Computed values

Compound, Symmetry, Functional, Remark, Result, measured
YFe2, P-3m1, r2SCAN+rVV10, -, magnetization M 1.48 μB/atom, YFe2 (Fd-3m): saturation moment per atom = 0.97 μB
rhombohedral RbGdO2, "R-3m, rhombohedral", r²SCAN, -, formation energy -2.86 eV/atom, -
triclinic GdAgHg6Cd4Te4Se8, "P1, triclinic", r2SCAN+rVV10, the magnetic order is undecided, maximum local magnetic moment 7.00 μB; saturation magnetisation μ_0M_s 0.11 T; energy change from FM to the most stable non-FM ordering -1 meV per magnetic atom, -
orthorhombic Li2ScMg15Ge9, "F222, orthorhombic", r²SCAN, -, magnetization M 0.00 μB/atom, -
trigonal Hf2TaW2C5, "P3m1, trigonal", r²SCAN, -, magnetization M 0.00 μB/atom, -
hexagonal PbMgAl2Mo3O11, "P63mc, hexagonal", HSE, -, theoretical minimum direct band gap 2.30 eV; theoretical band gap including spin-orbit coupling 2.18 eV, -
hexagonal Ba3VSe5, "P63/mcm, hexagonal", r2SCAN+rVV10, -, mean atomic volume 27.6 Å³ per atom, -
tetragonal CaCoGa5, "P4/mmm, tetragonal", r²SCAN, -, theoretical E_gap 0.00 eV, -